Relaxed structures from a DFT study of F on O's site in GeO2 (P3121)

They can include metastable forms and reference structures, such as a clean host or a free molecule. Learned potentials proposed many of the starting structures, and made any amorphous part.

A periodic cell (FGe42O83, charge -1), relaxed in HSE06:
126
Lattice="-2.4936 4.3191 -11.3491 12.4682 -4.3191 0 -9.9746 -8.6383 0" pbc="T T T"
Ge 1.25 -6.593 -11.026
O -4.269 -4.722 -10.857
O 8.09 -0.476 -10.908
O -9.081 -4.733 -10.844
O -6.758 -0.411 -10.818
O -1.736 -0.417 -10.836
O 3.246 -0.423 -10.843
O 0.84 -4.916 -10.596
F -0.225 -7.204 -10.078
O -3.731 -7.29 -9.988
O -6.261 -3.004 -9.961
O -1.216 -3.027 -9.997
O 3.731 -2.988 -9.962
O -3.768 1.3 -10.016
O 1.211 1.258 -9.998
Ge -10.217 -4.082 -9.644
Ge -5.228 -4.306 -9.464
Ge -2.707 0.042 -9.465
Ge 2.259 -0.012 -9.467
Ge 7.241 0.021 -9.478
Ge -0.257 -4.348 -9.389
Ge 4.738 -4.301 -9.44
O -1.232 3.183 -9.064
O -6.236 -5.614 -8.93
O 3.709 -5.569 -8.875
O -3.719 -1.256 -8.913
O 1.25 -1.317 -8.931
O 6.199 -1.264 -8.93
O -1.48 -5.377 -8.699
O -9.26 -3.857 -8.153
O -1.805 -8.202 -8.065
O -4.233 -3.875 -8.1
O 5.76 -3.879 -8.092
O 3.249 0.418 -8.099
O -1.709 0.559 -8.144
O 0.724 -3.885 -8.012
Ge -1.095 2.131 -7.694
Ge -6.107 -6.688 -7.568
Ge -1.193 -6.655 -7.56
Ge 3.852 -6.694 -7.553
Ge -3.6 -2.351 -7.568
Ge 6.368 -2.339 -7.574
Ge 1.382 -2.363 -7.547
O 0.484 -6.856 -7.116
O 8.012 -2.576 -7.068
O 0.517 1.816 -7.113
O -4.472 -6.93 -7.042
O -6.973 -2.624 -7.04
O -1.958 -2.554 -7.048
O 3.027 -2.597 -7.034
O 0.528 -10.244 -6.284
O -6.957 -6.056 -6.185
O 2.99 -6.074 -6.168
O -4.469 -1.74 -6.187
O 0.541 -1.687 -6.176
O 5.522 -1.717 -6.181
O -1.987 -6.139 -6.085
Ge -8.614 -6.262 -5.703
Ge 1.335 -6.303 -5.697
Ge 6.36 -6.301 -5.674
Ge -1.098 -1.935 -5.665
Ge 3.882 -1.95 -5.663
Ge 8.894 -1.92 -5.715
Ge -3.647 -6.324 -5.631
O 5.735 -4.759 -5.174
O -1.739 -9.054 -5.148
O 3.285 -9.038 -5.146
O -4.299 -4.8 -5.114
O 0.749 -4.77 -5.127
O -1.71 -0.403 -5.136
O 3.265 -0.416 -5.146
O -8.772 -7.366 -4.364
O 1.18 -7.411 -4.356
O -3.813 -7.407 -4.279
O -6.261 -3.032 -4.295
O -1.259 -3.028 -4.319
O 3.748 -3.025 -4.298
O 8.773 -2.989 -4.343
Ge -2.741 -8.676 -3.777
Ge 2.25 -8.663 -3.795
Ge -0.25 -4.332 -3.773
Ge 4.756 -4.345 -3.797
Ge 9.765 -4.294 -3.772
Ge 2.246 0.006 -3.794
Ge -5.285 -4.363 -3.744
O 1.313 -10.023 -3.275
O 3.722 -5.635 -3.274
O 8.718 -5.594 -3.278
O 6.236 -1.361 -3.263
O 1.236 -1.319 -3.292
O -6.346 -5.602 -3.168
O -1.29 -5.614 -3.238
O -6.767 -8.222 -2.414
O -1.76 -8.231 -2.407
O 3.19 -8.211 -2.402
O 5.768 -3.963 -2.432
O -4.251 -3.904 -2.421
O 0.745 -3.902 -2.41
O 10.728 -3.907 -2.379
Ge -1.156 -6.691 -1.876
Ge 3.856 -6.697 -1.899
Ge -3.63 -2.364 -1.924
Ge 1.368 -2.361 -1.903
Ge 6.379 -2.429 -1.895
Ge 1.432 -11.028 -1.842
Ge -6.252 -6.68 -1.778
O -4.564 -6.9 -1.355
O 0.489 -6.906 -1.368
O 5.493 -6.94 -1.377
O -1.991 -2.636 -1.419
O 3 -2.607 -1.372
O 8.022 -2.634 -1.383
O 3.034 -11.309 -1.275
O 0.492 -10.257 -0.587
O 0.484 -1.699 -0.554
O -2.031 -6.053 -0.517
O 3.008 -6.03 -0.533
O 7.983 -6.045 -0.547
O 5.532 -1.815 -0.514
O -7.095 -6.115 -0.397
Ge -1.114 -10.565 -0.026
Ge -3.678 -6.275 -0.003
Ge 1.373 -6.275 -0.004
Ge 6.352 -6.281 -0.011
Ge -1.156 -1.964 -0.044
Ge 3.878 -1.972 0.001

A periodic cell (FGe42O83, charge +1), relaxed in HSE06:
126
Lattice="-2.4936 4.3191 -11.3491 12.4682 -4.3191 0 -9.9746 -8.6383 0" pbc="T T T"
Ge 1.357 -6.276 -11.341
Ge -1.11 -1.945 -11.343
O -9.217 -4.738 -10.84
O -4.257 -4.727 -10.835
O 0.756 -4.734 -10.826
O -1.742 -0.411 -10.835
O 3.279 -0.416 -10.819
O 8.238 -0.411 -10.841
F -6.76 -0.558 -10.741
O 3.702 -3.075 -10.073
O -3.751 -7.317 -9.989
O 1.242 -7.337 -9.966
O -6.237 -3.044 -9.954
O -1.254 -3.011 -9.975
O -3.773 1.289 -9.995
O 1.245 1.297 -9.99
Ge -10.216 -4.34 -9.471
Ge -0.239 -4.32 -9.457
Ge -2.733 0.001 -9.463
Ge 2.263 -0.001 -9.46
Ge 7.25 0.021 -9.474
Ge -5.198 -4.363 -9.416
Ge 4.627 -4.26 -9.292
O -3.756 -1.312 -8.955
O 1.25 -1.319 -8.959
O 6.22 -1.284 -8.951
O -1.265 3 -8.95
O 3.738 -5.658 -8.908
O -6.248 -5.638 -8.915
O -1.263 -5.621 -8.939
O -1.747 -8.22 -8.09
O -9.209 -3.943 -8.1
O -4.213 -3.908 -8.066
O 0.77 -3.914 -8.096
O 5.81 -3.876 -8.126
O -1.756 0.411 -8.083
O 3.251 0.396 -8.083
Ge -1.124 -6.685 -7.567
Ge -3.598 -2.358 -7.569
Ge 1.376 -2.373 -7.579
Ge 6.397 -2.311 -7.564
Ge -1.122 1.944 -7.571
Ge 3.865 -6.753 -7.523
Ge -6.114 -6.711 -7.543
O -1.957 -2.584 -7.059
O 3.036 -2.619 -7.093
O 0.52 1.706 -7.06
O -4.467 -6.924 -7.04
O 0.516 -6.924 -7.05
O -6.949 -2.612 -7.046
O 8.022 -2.576 -7.048
O 0.537 -10.348 -6.193
O -6.969 -6.053 -6.18
O 3.007 -6.061 -6.186
O -1.974 -6.034 -6.193
O -4.461 -1.707 -6.203
O 0.541 -1.721 -6.199
O 5.506 -1.716 -6.202
Ge -8.616 -6.282 -5.678
Ge -3.612 -6.267 -5.671
Ge 1.359 -6.28 -5.67
Ge 6.375 -6.273 -5.671
Ge 3.861 -1.959 -5.695
Ge -1.105 -1.941 -5.682
Ge 8.877 -1.94 -5.663
O 3.243 -9.056 -5.167
O 0.767 -4.73 -5.164
O 5.732 -4.738 -5.178
O -1.719 -0.405 -5.159
O 3.226 -0.429 -5.182
O -1.718 -9.043 -5.141
O -4.229 -4.732 -5.145
O -8.756 -7.346 -4.307
O -3.752 -7.332 -4.3
O 1.223 -7.341 -4.297
O -6.231 -3.008 -4.294
O -1.252 -3.009 -4.314
O 3.726 -3.021 -4.325
O 8.722 -3.02 -4.309
Ge -2.73 -8.635 -3.785
Ge 2.254 -8.645 -3.792
Ge -5.219 -4.32 -3.775
Ge -0.223 -4.305 -3.797
Ge 4.749 -4.321 -3.799
Ge 9.752 -4.317 -3.79
Ge 2.236 -0.021 -3.807
O 1.234 -9.949 -3.272
O -6.263 -5.611 -3.264
O -1.252 -5.61 -3.282
O 3.716 -5.618 -3.283
O 8.722 -5.623 -3.277
O 1.223 -1.323 -3.275
O 6.223 -1.302 -3.275
O -6.746 -8.236 -2.433
O -1.777 -8.199 -2.385
O 3.245 -8.226 -2.421
O -4.241 -3.913 -2.387
O 0.752 -3.913 -2.41
O 5.739 -3.909 -2.425
O 10.725 -3.908 -2.406
Ge 1.37 -11.007 -1.896
Ge -6.174 -6.692 -1.912
Ge -1.095 -6.673 -1.923
Ge 3.852 -6.682 -1.914
Ge -3.594 -2.369 -1.914
Ge 1.372 -2.375 -1.893
Ge 6.356 -2.37 -1.906
O 3.01 -11.242 -1.371
O -4.515 -6.922 -1.393
O 0.518 -6.92 -1.361
O 5.503 -6.902 -1.41
O -1.963 -2.609 -1.38
O 3.015 -2.606 -1.386
O 7.996 -2.598 -1.385
O -4.468 -10.35 -0.533
O 0.515 -10.339 -0.531
O 8.022 -6.09 -0.509
O -6.968 -6.046 -0.509
O -1.996 -6.008 -0.55
O 3.019 -6.035 -0.528
O 0.527 -1.72 -0.517
Ge -3.563 -6.476 -0.055
Ge 6.361 -6.248 -0.055
Ge -1.124 -10.58 -0.018
Ge 3.867 -1.958 -0.014
Ge -1.115 -1.949 -0.005

A periodic cell (FGe42O83, net moment 1 μB), relaxed in HSE06:
126
Lattice="-2.4936 4.3191 -11.3491 12.4682 -4.3191 0 -9.9746 -8.6383 0" pbc="T T T"
Ge -3.635 -6.254 -11.341
Ge -6.148 -1.964 -11.328
Ge 3.818 -2.002 -11.326
Ge -3.642 2.368 -11.347
Ge 1.352 2.388 -11.322
O 0.71 -4.582 -10.851
O 8.176 -0.419 -10.856
O -9.192 -4.712 -10.779
O -4.237 -4.715 -10.814
O -6.775 -0.431 -10.812
O -1.81 -0.374 -10.847
O 3.242 -0.449 -10.811
F 0.651 -7.242 -10.397
O -3.757 -7.312 -9.965
O 3.676 -3.069 -9.954
O -1.306 -2.938 -9.956
O -3.78 1.332 -9.952
O 1.228 1.292 -9.971
O -6.243 -3.011 -9.943
Ge 7.232 0.011 -9.46
Ge 4.716 -4.356 -9.424
Ge -5.22 -4.314 -9.43
Ge -0.284 -4.24 -9.446
Ge -2.764 0.02 -9.441
Ge 2.254 0.002 -9.45
Ge -10.106 -4.264 -9.321
O 3.75 -5.699 -8.892
O -6.234 -5.624 -8.918
O -1.293 -5.558 -8.944
O -3.78 -1.288 -8.914
O 1.229 -1.299 -8.926
O 6.199 -1.275 -8.922
O -1.177 3.004 -8.92
O -1.717 -8.194 -8.119
O -4.223 -3.898 -8.064
O 0.743 -3.883 -8.089
O 5.717 -3.897 -8.075
O -1.754 0.401 -8.078
O 3.244 0.414 -8.076
O -8.991 -4.038 -7.933
Ge -1.13 -6.649 -7.591
Ge -3.601 -2.36 -7.552
Ge 1.374 -2.354 -7.552
Ge 6.343 -2.36 -7.568
Ge -1.117 1.934 -7.56
Ge -6.117 -6.69 -7.547
Ge 3.955 -6.743 -7.502
O 0.536 -6.846 -7.12
O -1.952 -2.611 -7.062
O 7.988 -2.595 -7.068
O -4.474 -6.934 -7.036
O -6.86 -2.551 -7.006
O 3.01 -2.605 -7.033
O 0.51 1.671 -7.015
O 0.506 -10.376 -6.191
O 3.046 -6.05 -6.181
O -6.968 -6.048 -6.169
O -1.978 -6.044 -6.195
O 0.523 -1.712 -6.176
O 5.503 -1.72 -6.182
O -4.394 -1.721 -6.134
Ge -8.615 -6.281 -5.664
Ge -3.617 -6.289 -5.666
Ge 1.385 -6.234 -5.72
Ge -1.119 -1.966 -5.674
Ge 3.867 -1.959 -5.659
Ge 8.84 -1.971 -5.682
Ge 6.433 -6.255 -5.608
O -1.755 -9.076 -5.151
O 0.761 -4.707 -5.175
O -1.761 -0.44 -5.157
O 3.236 -9.072 -5.115
O -4.256 -4.765 -5.133
O 5.801 -4.721 -5.102
O 3.253 -0.425 -5.13
O 1.203 -7.301 -4.359
O -8.765 -7.366 -4.312
O -3.755 -7.35 -4.293
O 8.665 -3.061 -4.333
O -6.223 -3.02 -4.259
O -1.263 -3.031 -4.304
O 3.732 -3.035 -4.297
Ge -2.745 -8.665 -3.78
Ge 2.186 -8.616 -3.807
Ge -5.237 -4.357 -3.754
Ge 9.685 -4.363 -3.808
Ge -0.229 -4.328 -3.789
Ge 4.762 -4.324 -3.763
Ge 2.228 -0.022 -3.781
O 1.049 -9.851 -3.343
O -1.261 -5.63 -3.281
O 3.734 -5.635 -3.276
O 1.215 -1.334 -3.269
O 6.202 -1.322 -3.253
O 8.678 -5.659 -3.247
O -6.292 -5.629 -3.216
O 10.671 -3.887 -2.451
O -6.793 -8.239 -2.383
O -1.77 -8.229 -2.403
O 3.138 -8.198 -2.4
O -4.235 -3.954 -2.387
O 0.753 -3.922 -2.408
O 5.722 -3.916 -2.37
Ge 1.235 -10.945 -2.006
Ge -6.181 -6.709 -1.851
Ge -1.161 -6.684 -1.899
Ge 3.808 -6.676 -1.885
Ge -3.645 -2.405 -1.873
Ge 1.356 -2.378 -1.88
Ge 6.338 -2.373 -1.868
O 2.938 -11.007 -1.649
O 0.472 -6.917 -1.359
O -2.001 -2.617 -1.363
O 7.988 -2.588 -1.367
O 5.429 -6.972 -1.334
O -4.554 -6.95 -1.313
O 2.994 -2.588 -1.35
O -4.478 -10.366 -0.494
O 0.493 -10.346 -0.548
O -7.088 -6.072 -0.489
O 7.948 -6.092 -0.509
O -2.034 -6.027 -0.543
O 2.955 -5.978 -0.537
O 0.483 -1.71 -0.531
Ge 3.677 -10.391 -0.223
Ge 1.321 -6.223 -0.007
